Computed values

DD-PBE0 predicts that H₂ as a molecular interstitial in an amorphous InGaZnO₄ model obtained by cooling at 270 K ps⁻¹ (mean over sites beside voids) (remark: a learned potential made the glass; not checked against measurements) has a minimum energy barrier for one H₂ hop to another site at charge 0 of 0.67 eV and a lowest elementary-step barrier from H₂ to a metal-bound hydrogen atom and a hydroxyl group in the 0 charge state of 0.50 eV.
HSE06 (relaxed in HSE06) predicts that an O vacancy filled by one H in amorphous In-Ga-Zn oxide, In:Ga:Zn atomic ratio 3:1:2 (averaged over sites) (remark: a learned potential made the glass; not checked against measurements; in r2SCAN it would probably ionise first at some sites) has a lowest Eb, metal-bound H → OH, single hop, charge +1 of 1.26 eV and a min. hopping barrier (single hop), H moving among metals, charge state +1 of 1.55 eV.
DD-PBE0 predicts that an O vacancy in amorphous In-Ga-Zn oxide (In:Ga:Zn = 2:3:1) (mean over sites) (remark: a learned potential made the glass; not checked against measurements) has a minimum activation energy for a single vacancy jump, charge state +2 of 0.66 eV.
HSE06 gives O-vacancy defect in a-In-Ga-Zn-O of metal composition In:Ga:Zn = 3:2:1 (atomic) (averaged over 4 O sites, each coordinated by 2 In, 1 Ga and 1 Zn) (remark: a learned potential made the glass; not checked against measurements) a minimum activation energy for a single vacancy jump, charge state +2 of 0.60 eV.
HSE06 gives an O vacancy that has trapped two H in amorphous In–Zn oxide of composition In:Zn = 1:3 (averaged over sites) (remark: a learned potential made the glass; not checked against measurements; in r2SCAN it would probably ionise first at some sites; a larger cell would probably lower r2SCAN's barrier at most sites) a lowest single-step barrier for H₂ formation from two metal-bound H atoms in charge state 0 of 1.29 eV.
HISS predicts that an O vacancy holding one H in amorphous In-Zn oxide (In:Zn = 5:1) (mean over sites) (remark: a learned potential made the glass; not checked against measurements; in r2SCAN it would probably ionise first at some sites) has a lowest Eb, metal-bound H → OH, single hop, charge +1 of 1.39 eV.